Crystal, Symmetry, Case, Method, Direction-averaged hole mass m_h (harmonic mean) [m0]
GeSi7C8, "R3m, rhombohedral", -0.8% biaxial strain in the (0001) plane, GFN1-xTB (tight binding), 1.151